When Cl on O's site in amorphous InGaZnO4 (at an O site originally bonded to Ga at 1.83 Å, Zn at 1.93 Å, Zn at 1.96 Å) is calculated with HISS (remark: a learned potential made the glass; not checked against measurements; one site in one model; one of its charges may have a lower form; includes a lasting rearrangement of the glass), the E_c − ε(-1/+1) is -1.27 eV.